First-principles data

With r²SCAN+D4, we obtain for an AsB₄P₂Sb(112̄0) slab (No. 160) (t_film = 8.4 Å) an ionization potential of 5.21 eV.
Calculations on an AlBiCa₂O₆(010) slab (No. 14) (t_film = 11.1 Å) with TM yield an ionization potential of 5.88 eV.